## MoOCl4* → MoOCl3* + Cl* on Mo(110) precovered with 10.7 O/nm², 1.12 nm² cell
harmonic transition-state theory on RPBE//rev-vdW-DF2 results
remark: the layer has a lower arrangement that the search missed; the barrier may be far too high, as the path may not begin at the reactant's lowest pose; the layer rearranges into a higher form than its reference, and a lower one may exist; a lower path, on which other bonds change too, may exist; may be too fast, as any rise to the separated fragments isn't counted
log10(reaction probability per collision from the gas) at 300 °C, site blocking by the layer ignored: -5.9